DFT results

cubic Bi3Y4 (space group I-43d), neutral yttrium monovacancy, 28-atom cell | r2SCAN | density of states within about 0.4 eV of the Fermi energy 0.848 states/eV per atom
AmOBr, yttrium substituting for americium in a sheet, 12.5% Y | HSE03 | net spin magnetisation per cell 42 Bohr magnetons | maximum atom-resolved spin moment 5.356 Bohr magnetons
(11-20) hexagonal ScYCTe surface (space group P63mc), 3.7 Å film | HSE06 (remark: doubtful: this k-mesh is coarse for a metal) | electron affinity 2.37 eV
monoclinic Te3SeO8 (space group Pm) | GW (G₀W₀@r2SCAN) | calculated band gap 4.98 eV
(010) monoclinic Cd2Cs2OSe2 surface (space group C2/m), 8.7 Å film | HISS+SOC (remark: doubtful: it includes the strain energy of another functional's geometry) | γ_surf 0.37 J/m²
(11-20) trigonal Cu2YLaO4 surface (space group P-3m1), 5.5 Å film | PBEsol | γ_surf 0.90 J/m²
rhombohedral SnBi2SrO6 (space group R3), neutral bismuth monovacancy (site 1 of 2), 30-atom cell | HSE06 | calculated largest spacing between adjacent energy levels near the Fermi level 1.486 eV | calculated E_gap (HOMO-LUMO) 0.469 eV | maximum atom-resolved spin moment 0.150 Bohr magnetons
C-type Gd2O3 | r2SCAN0 | calculated largest spacing between adjacent energy levels near the Fermi level 6.043 eV | calculated E_gap (HOMO-LUMO) 6.043 eV | maximum atom-resolved spin moment 6.899 Bohr magnetons; vs experimental value: band gap 5.3 eV (bixbyite)
FrK2H3 (space group P-3m1), (11-20) surface, 4.1 Å film | PET-MAD-S 1.6+D3(BJ) (machine-learned potential) | γ_surf 0.24 J/m²
Y8PtSe3S4 (space group R-3m), neutral Se-on-S antisite (site 1 of 2), 64-atom cell | r2SCAN | density of states within about 0.4 eV of the Fermi energy 0.454 states/eV per atom
(11-20) rhombohedral ordered Mg0.25Cd0.75S0.5Se0.5 surface (space group R3m), 10.5 Å film | HSE06 | average nearest-neighbor distance 2.516 Å | slab thickness between the outermost nuclei 9.133 Å | shortest interatomic distance 2.380 Å
(010) orthorhombic PdRa2O3 surface (space group Immm), 8.2 Å film | PET-MAD-S 1.6 (machine-learned potential) | γ_surf 1.00 J/m²
trigonal NbSc2Ba3O9 (space group P-3m1), neutral barium monovacancy (site 1 of 2), 30-atom cell, from the pure elements | r2SCAN+SOC | formation enthalpy 10.08 eV
monoclinic ZnCd5Se4Te2 (space group Cm), neutral selenium monovacancy (site 1 of 4), 36-atom cell, from the pure elements | r2SCAN | formation enthalpy 3.05 eV
tetragonal NiPt6W (space group P4/mmm), neutral boron interstitial, 32-atom cell, from the pure elements | r2SCAN+rVV10 | formation enthalpy 0.13 eV
triclinic Zn7Pt4Ca3 (space group P-1), magnesium substituting for zinc (next to 3 Pt and 5 Zn), 1 in 14 | vdW-DF2 (remark: doubtful: it includes the strain energy of another functional's geometry) | ΔE_sub -0.52 eV
(100) monoclinic PbMgSe2 surface (space group C2/m), 10.1 Å film | WC (remark: doubtful: it includes the strain energy of another functional's geometry) | γ_surf 0.79 J/m²
(100) orthorhombic CoNd2BaO5 surface (space group Immm), 3.7 Å film | PBEsol | γ_surf 0.92 J/m²
orthorhombic Sr3SSe2 (space group Immm), neutral sulfur monovacancy, 30-atom cell | PBEsol+D3 | calculated largest spacing between adjacent energy levels near the Fermi level 1.782 eV | calculated E_gap (HOMO-LUMO) 0.320 eV
monoclinic Hf2BaO5 (space group C2/m) | DD-RSH-CAM | calculated largest spacing between adjacent energy levels near the Fermi level 6.556 eV | calculated E_gap (HOMO-LUMO) 6.556 eV
(100) monoclinic ScSeS surface (space group P21), 11.0 Å film | r2SCAN (remark: doubtful: the cell's symmetry or starting geometry may have kept it from a lower structure) | vacuum work function 4.44 eV
orthorhombic Al2IrCd (space group Cmcm) | PET-MAD-S 1.6 (machine-learned potential) | θD from the mean sound velocity 271.3 K
orthorhombic ZnCd5S4Se2 (space group Pmm2), neutral zinc antisite on the cadmium site (next to 3 S and 1 Se), 24-atom cell, from the pure elements | r2SCAN | formation enthalpy -0.17 eV
triclinic TiZnO3 (space group P-1) | r2SCAN | calculated largest spacing between adjacent energy levels near the Fermi level 3.640 eV | calculated E_gap (HOMO-LUMO) 3.640 eV; vs experimental value: TiZnO3 (R-3): band gap 3.1 eV
TiAl2 (space group P63/mmc), (10-10) surface, 4.4 Å film | HSE06 | density of states within about 0.2 eV of the Fermi energy 0.547 states/eV per atom
Hf3Rh2CuGaAl2 (space group Amm2), (010) surface, 6.2 Å film | HISS | vacuum work function 4.27 eV
orthorhombic Sn2In6Ag3Au5 (space group Pmm2), neutral gold antisite on the indium site (site 4 of 4), 32-atom cell, from the pure elements | PBEsol | formation enthalpy 0.62 eV
Mo4W4Ta, (100)-oriented film, about 10 Å thick (on the ordered crystal's own axes) | r2SCAN | vacuum work function 4.17 eV
monoclinic VAlO4 (space group C2/m), tin substituting for vanadium, 1 in 6 | HSE06 | calculated E_gap (HOMO-LUMO) 2.166 eV | net spin magnetisation per cell 1 Bohr magnetons | maximum atom-resolved spin moment 0.696 Bohr magnetons
tetragonal TaAs (space group I41md), hafnium substituting for tantalum, 1 in 18 | r2SCAN (remark: doubtful) | ΔE_sub -0.82 eV
Ba3Se2Po (space group P-3m1), (11-20) surface, 9.5 Å film | HSE06 | ionization potential 4.28 eV
monoclinic WMnB4 (space group P21/m) | r2SCAN | density of states within about 0.4 eV of the Fermi energy 0.309 states/eV per atom | spin polarisation of the electronic states near the Fermi level 23.24 % | maximum atom-resolved spin moment 2.902 Bohr magnetons